{"compound": "Mg2Cd3TeS4", "space_group": "Cm, no. 8", "system": "wavelength: 670, thickness: 2500, diameter: 30, bias: 5, gap: HSE06, bands: semilocal", "method": "a photodiode's simulation (drift-diffusion, with HSE06's gap and AMSET on r2SCAN's bands)", "bandwidth (BW) as a photodiode [GHz]": 1.33, "quantum efficiency η at λ = 670 nm [%]": 28, "η × f_3dB [GHz]": 0.38, "saturation current density J_sat [A/cm²]": 198.9}
{"compound": "Ca5NbN5", "space_group": "Pbcm, no. 57", "method": "a photodiode's simulation (drift-diffusion, with HSE06's gap and AMSET on r2SCAN's bands)", "bandwidth (BW) as a photodiode [GHz]": 3.88, "η × f_3dB [GHz]": 3.88, "saturation current density J_sat [A/cm²]": 297.0, "quantum efficiency η at λ = 355 nm [%]": 100}
{"compound": "LaSeI", "space_group": "Pmmn, no. 59", "system": "wavelength: 193, thickness: 2000, diameter: 50, bias: 3, gap: HSE06, bands: hse06", "method": "a photodiode's simulation (drift-diffusion, with HSE06's gap and carriers and r2SCAN's spectrum)", "bandwidth (BW) as a photodiode [GHz]": 0.94, "quantum efficiency η at λ = 193 nm [%]": 100, "η × f_3dB [GHz]": 0.94, "saturation current density J_sat [A/cm²]": 51.5}
{"compound": "Al2Si2O7", "space_group": "C2/c", "method": "a photodiode's simulation (drift-diffusion, with HSE06's gap and AMSET on r2SCAN's bands)", "remark": "for evenly absorbed light, since the calculation absorbs none", "bandwidth (BW) as a photodiode [GHz]": 0.97, "saturation current density J_sat [A/cm²]": 194.2}